Compound & Space group & System & Theory & Remark & Mean electron effective mass [m_e] \\
\hline
W2Mo2S3Se5 & P3m1 & -1% biaxial strain in the (0001) plane & GFN1-xTB (tight binding) & doubtful & 1.03 \\
sillimanite (Al2SiO5) & - & +2% uniaxial strain along [001], other dimensions held & GGA-PBEsol & - & 0.41 \\
InYTe2Cl2 & - & nanosheet, +2.4% biaxial strain in its plane & revPBE & - & 0.80 \\
lithium titanium tungsten oxide (Li2TiWO6) & R3 & - & GGA-PBE & doubtful & 1.43 \\
tantalum oxide (Ta2O5) & Cm & - & GGA-PBEsol & - & 2.38 \\
Mo3WSe2Te6 & Imm2 & +2.25% shear strain between [001] and [100] & rVV10 & doubtful & 0.80 \\
ordered Sn0.75Si0.25O2 & Cmmm & at 5 GPa & AM05 & - & 0.22 \\
calomel (HgCl) & - & - & r²SCAN+rVV10 & - & 0.59 \\
strontium scandium niobium oxide (Sr2ScNbO6) & P4/mmm & - & GGA-PBEsol & - & 0.63 \\
silver tantalum niobium oxide (Ag2TaNbO6) & R-3 & - & GGA-PBEsol & - & 0.44 \\
1T-HfSe2 & - & +1.2% shear strain between [11-20] and [0001] & PBE+D3(BJ) & doubtful: the gap is so narrow that the bands may be inverted & 0.40 \\
cadmium magnesium gallium oxide (CdMgGa4O8) & F-43m & -1% biaxial strain in the (001) plane & PBE+D3 & - & 0.25 \\
Na3BiO4 & I-42m & - & RPBE+U & - & 0.57 \\
SnGe2O6 & C2 & +1% biaxial strain in the (010) plane & DFT-LDA & doubtful: it relaxed to a cell whose proportions differ from the given one's by over 8% & 0.35 \\
WMoSe2Te2 & Imm2 & - & GGA-PBE & - & 0.50 \\
Ba2PbWO6 & I4/m & - & r²SCAN & - & 0.71 \\
cesium rubidium cadmium fluoride (CsRbCd2F6) & Fm-3m & - & PW91 & - & 0.41 \\
gallium aluminum arsenide (GaAl2As3) & I-4m2 & - & GGA-PBE & - & 0.10 \\
Ta3SbO10 & Pm & - & TPSS & - & 0.96 \\
ordered Zn0.25Cd0.75Se & P-43m & - & GGA-PBEsol & - & 0.06 \\
HfSiO4 & I41md & - & revTPSS & - & 1.31 \\
HgZn7Te8 & Pm & - & r²SCAN & - & 0.10 \\
ordered Sn0.25Ge0.75Te & Pm & - & GGA-PBEsol & doubtful: the gap is so narrow that the bands may be inverted & 0.19 \\
ordered Sn0.5Ge0.5O2 & Cmmm & +3% biaxial strain in the (010) plane & r²SCAN & - & 0.17 \\